DFT results

We ran PET-OMAD-S (machine-learned potential) on Rb4IF3 (space group Pm-3m) (remark: doubtful: the cell and its end members may not have kept one structure) and found that its energy of mixing from RbI and RbF in the Fm-3m structure is 259.7 meV/atom.